First-principles data

elementary step Rh(acac)(CO)<sub>2</sub>(ads) → Rh(CO)<sub>2</sub>(ads) + acac(ads) on NH-precovered Rh(211) (7.9 NH/nm²), 1.78 nm² cell, acac: acetylacetonate
functional: harmonic transition-state theory on optB88-vdW//rev-vdW-DF2
remark: the same calculation in rev-vdW-DF2 missed its lab check on clean surfaces' barriers; DFT didn't follow the whole path; may be too fast, as any rise to the separated fragments isn't counted
log10 of the rate constant of the forward reaction in s⁻¹ at 200 °C: 0.1
log10 of the rate constant of the forward reaction in s⁻¹ at 300 °C: 2.6
log10 of the rate constant of the forward reaction in s⁻¹ at 400 °C: 4.3
log10 of the reactive sticking probability at 300 °C, assuming no blocking by the layer: 0.0